{"formula": "CaYCo2Ga", "sg": "Imm2, no. 44", "xc": "MACE-MPA-0 (machine-learned potential)", "bulk modulus B0 [GPa]": 76}